amorphous In-Ga-Zn-O (In:Ga:Zn = 2:1:2), In atom (with a share of the trapped electrons; neighbours O at 2.11, 2.14, 2.18, 2.22 and 2.43 Å; nearest metal In at 2.79 Å; 3.56 Å from the defect) at an O vacancy holding one H (charge -1; as H on metal; the missing O was bonded to 1 In, 1 Ga and 1 Zn; nearest metals Ga at 1.9 Å, Zn at 1.9 Å, In at 2.2 Å, In at 3.5 Å and Ga at 3.5 Å) by HSE06 ΔSCF on r2SCAN geometries (remark: not checked against measurements; a learned potential made the glass; it may ionize in a larger cell; metals trap two of the electrons, and in HSE06 such forms are almost never as stable as charge +1; without the cell's charged background, about 0.2 eV higher per unit of positive charge) → core-electron binding energy shift ΔCEBE of In 3d from the In mean in the defect-free film -0.68 eV
orthorhombic titanium disilicide (TiSi2) (Fddd), Cr on the Si site (Cr_Si), a < b < c axis setting by RPBE (remark: not checked against measurements; it's magnetic in only some functionals) → relative formation energy of Cr (most stable site = 0) under extreme Ti-rich conditions, at which a native defect forms at no energy cost 0.00 eV, relative formation energy of Cr (most stable site = 0) under extreme Si-rich conditions, at which a native defect forms at no energy cost 5.05 eV, formation energy relative to the most stable Cr site, at the midpoint of the chemical potential range 2.52 eV
otherwise H-covered Si(110), reaction AsH3(g) → AsH2* + H* (dissociative adsorption) at two bonded surface atoms (bare Si and bare Si), 1.25 nm² cell by RPBE//r2SCAN+rVV10 (remark: not checked against measurements) → adsorption energy before reaction (negative if bound) -0.19 eV, energy of the product relative to the separated reactants -1.83 eV
amorphous InZnO_x (In/Zn = 1/3), O atom (bonded to 1 In and 3 Zn; 3.50 Å from the defect) at an O vacancy (charge 0; the missing O was bonded to 1 In and 3 Zn; nearest metals Zn at 1.7 Å, In at 1.9 Å, Zn at 2.1 Å, Zn at 2.4 Å and Zn at 3.2 Å) by DFT-r2SCAN (remark: not checked against measurements; a learned potential made the glass; it may ionize in a larger cell; with the core hole its sign may differ) → initial-state O 1s core-level binding energy shift relative to the O average in the defect-free film -0.20 eV, defect-induced initial-state shift in the O 1s binding energy of the same atom -0.11 eV
bare Pt(111), tetrakis(dimethylamido)hafnium adsorbed on a full inhibitor layer of bis(dimethylamino)dimethylsilane (bound by SiMe2(NMe2)2 → SiC6H17N2* + ½ H2; 1.2 per nm²), less one molecule per cell,, 1.67 nm² cell, gas at 10 Pa by transition-state theory on optB88-vdW//r2SCAN+rVV10 (remark: not checked against measurements; with estimated vibrations) → log10(equilibrium coverage) of the molecularly adsorbed species at 250 °C, as a fraction of sites and with reactions neglected 0.0
free-standing h-BN monolayer with one CO2 molecule on it and a four-atom pore (one N and its three neighbours removed) whose 6 edge atoms are replaced by O, in its well within the opening by r2SCAN+rVV10 → centre-of-mass height above the mid-plane of the sheet 0.01 Å, lateral center-of-mass offset from the defect center 0.00 Å, acute angle between the molecule's axis and the sheet's normal 1 degrees, Bader charge of the molecule -0.03 e, minimum distance between C of the molecule and O of the sheet 2.58 Å, longest C-O bond length in the molecule 1.169 Å
MgO (Fm-3m), vacancy of Mg next to interstitial H, charge +1, spin 1, about Cs symmetry, nucleus: Mg with 6 O at 2.00 to 2.23 Å, 4.81 Å from the atom with the most spin by DFT-HSE06 (remark: HSE06, which gave the structure, may spread the hole too far; the isotropic part lacks core polarization) → isotropic HFCC of magnesium-25 2.96 MHz, ²⁵Mg axial hyperfine parameter b (A∥ = a + 2b) -0.37 MHz
amorphous In-Ga-Zn oxide (In:Ga:Zn = 3:1:1), O vacancy (charge +1; the missing O was bonded to 2 In and 1 Ga; nearest metals Ga at 1.9 Å, In at 2.2 Å, In at 2.6 Å, In at 3.5 Å and In at 3.7 Å) by DFT-r2SCAN (remark: not checked against measurements; a learned potential made the glass; it may ionize in a larger cell; this form is never the stable one in HSE06) → standard deviation σ of the entire In, Ga and H hyperfine pattern in ESR 108.2 mT, standard deviation of the complete electron paramagnetic resonance line shape from hyperfine coupling to all indium, gallium and hydrogen nuclei but the single largest contributor 59.5 mT, spin-density participation ratio normalised to a cell of about 170 atoms 0.056